Formula, Space group, Case, Method, Remark, Result, measured
AlCr4V, -, "film with its surfaces parallel to the (101) planes, slab thickness of about 8 Å", r2SCAN meta-GGA, doubtful, work function Φ 4.0 eV, -
Y3Sb2Se, "P-3m1, #164", -, DFT (PBEsol), -, cell volume per atom 27 Å³ per atom, -
Ba6As4BiSb, "P31m, #157", -, r2SCAN meta-GGA, -, "hole effective mass m_h* harmonically averaged over directions 0.688 m0; Voigt–Reuss–Hill shear modulus 15.45 GPa; Hill-averaged Young's modulus 40.10 GPa; energy of mixing ΔE_mix (reference states: Ba3As2Bi and Ba3As2Sb, both in space group P-62m) 0.446 meV/atom; ν_H 0.297; speed of sound (longitudinal, polycrystalline) 3.232 km/s", -
In5GaTe4Se2, P3m1, "Si substituting for In (site 4 of 5), 1 in 15", DFT (PBEsol), -, ΔE_sub 1.0 eV, -
Al2GaIn3N6, "R3, #146", -, r2SCAN meta-GGA, -, computed widest band gap in the vicinity of the Fermi level 1.178 eV; computed energy separation between the highest filled and lowest empty states 1.178 eV, -
Sn3ZnMg4, "P4/mmm, #123", -, rev-vdW-DF2, -, density of states within about 0.2 eV of the Fermi energy 0.400 states/eV per atom, -
Mo5WN3, "P3m1, #156", "neutral nitrogen vacancy (site 1 of 3), supercell of 36 atoms", HSE06 hybrid DFT, -, density of states within about 0.4 eV of the Fermi energy 0.458 states/eV per atom, -
Al2CoRh2MnTi2, "P-4m2, #115", "iron-for-cobalt substitution, 1 in every 4 substituted", HSE06 hybrid DFT, "doubtful: the average over energy may be far from the value at the Fermi level itself, and can even change the other way", density of states within about 0.4 eV of the Fermi energy 0.353 states/eV per atom, -
GaAuTe2, "P1, #1", "bismuth-for-tellurium substitution (site 1 of 4), 1 in every 12 substituted", rev-vdW-DF2, -, computed energy separation between the highest filled and lowest empty states 0.000 eV, -
SrCaBi6, P4/mmm, "Ba substituting for Sr, 1 in 4", DFT (PBEsol), doubtful, density of states within about 0.4 eV of the Fermi energy 0.535 states/eV per atom, -
NbTa2Cr3C6, "P3m1, #156", "silicon-for-carbon substitution (site 5 of 6), 1 in every 24 substituted", r2SCAN meta-GGA, doubtful, ΔE_sub 1.9 eV, -
MnCo3, P-6m2, -, PET-OMat-S (machine-learned potential), -, cell volume per atom 11 Å³ per atom, -
V2W5C2N5, P3m1, "Ti substituting for W (site 3 of 5), 20% Ti", r2SCAN meta-GGA, -, length of lattice vector a 2.857 Å; lattice constant c 19.39 Å; average nearest-neighbor distance at the 6-coordinate dopant site 2.182 Å; relative variation of the volume per atom -0.288 %, -
Ni2FeCa4C5, "C2/m, #12", -, r2SCAN meta-GGA, not the ground state; doubtful, bulk elastic modulus 79 GPa, -
NbTa6N7, "Amm2, #38", -, HSE06 hybrid DFT, -, density of states within about 0.4 eV of the Fermi energy 0.027 states/eV per atom, -
Zn8IrMg3, "Cm, #8", "neutral zinc vacancy (site 3 of 4), supercell of 36 atoms", HSE06 hybrid DFT, doubtful: a label or description may not fit the structure that was computed, density of states within about 0.4 eV of the Fermi energy 0.195 states/eV per atom, -
Ni2H, "P-3m1, #164", -, HSE06 hybrid DFT, doubtful: it includes the strain energy of another functional's geometry, enthalpy of formation 0.0 eV/atom, "NiH0.5 (alloy): formation enthalpy -2.2 kJ/mol, or -0.0152 eV/atom (298 K, calorimetry)"
Hf2VSe4S2, "C2/m, #12", -, r2SCAN+rVV10, -, "DOS spin polarization near E_F 70.51 %; largest single-site spin moment (m_max) 1.371 Bohr magnetons; energy of mixing ΔE_mix (reference states: VHf2Se6 and VHf2S6, both in space group P-31m) 1.192 meV/atom", -
BiZrHf, "I4mm, #107", "(110) surface plane, film 13.2 angstroms in thickness", r2SCAN+SOC, -, density of states within about 0.2 eV of the Fermi energy 1.002 states/eV per atom, -
In3Mg4, "P63/m, #176", "(0001) surface plane, film 5.3 angstroms in thickness", HISS, doubtful: it includes the strain energy of another functional's geometry, E_surf 0.5 J/m2, -
ordered In0.25Ga0.75Te0.5S0.5, "Pm, #6", -, r2SCAN+D3(BJ), -, mass per unit volume 4.928 g/cm^3; average distance from each atom to its closest neighbor 2.497 Å; length of lattice vector a 6.781 Å; lattice parameter b 3.905 Å; lattice constant c 8.482 Å; lattice parameter β (conventional cell) 105.2 deg, -
TaSn4S6Se4, P3m1, "P substituting for S (site 6 of 6), 1 in 18", HSE06+D3(BJ), -, ΔE_sub 2.3 eV, -
CoMnSe2, "P-4m2, #115", "two-dimensional crystal, 1L nanosheet", rVV10, doubtful, average distance from each atom to its closest neighbor 2.385 Å; vertical distance between the top and bottom atoms 2.936 Å; length of lattice vector a 3.760 Å, -
Rb2Pt3Se4, Fmmm, "Ba substituting for Rb, 1 in 8", HSE06 hybrid DFT, -, ΔE_sub 0.0 eV, -
Hf3Te, I-4, "(100) surface, 11.1 Å film", HSE06 hybrid DFT, -, work function Φ 3.5 eV, -
Sc3S2, R-3c, "(0001) surface, 8.8 Å film", HSE06 hybrid DFT, -, work function Φ 4.2 eV, -
cubic Yb4As3, -, "neutral interstitial nitrogen atom, As-rich case, periodic cell with 28 atoms", DFT (PBEsol), -, energy of formation 1.5 eV, -
SnNb5, "Cmmm, #65", "(100) surface plane, film 4.6 angstroms in thickness", MACE-MPA-0 (machine-learned potential), -, E_surf 1.8 J/m2, -
AlOCl, "Pca21, #29", "two-dimensional crystal, 1L nanosheet", rMS-RPBEl, -, CBM depth below vacuum 3.1 eV, -
SbTaO4, "Pnna, #52", "nitrogen-for-oxygen substitution (2-fold site), 3.12% N doping", HSE06 hybrid DFT, -, length of lattice vector a 5.575 Å; lattice parameter b 11.94 Å; lattice constant c 4.953 Å; average nearest-neighbor distance at the 2-coordinate dopant site 2.125 Å; relative variation of the volume per atom 0.332 %, -
YAgSe2, P-421m, -, DFT (PBEsol), -, enthalpy of formation -1.2 eV/atom, -
Pd13Rh2, "P-1, #2", -, OFR2, -, density of states within about 0.4 eV of the Fermi energy 1.681 states/eV per atom, -